At the DFT-PBEsol level, BiRb6AsS8 in P-43m, #215 (remark: doubtful: the cell and its end members may not have kept one structure) shows a ΔE_mix vs. I-43m Rb3BiS4 and I-43m Rb3AsS4 of 1.792 meV per atom.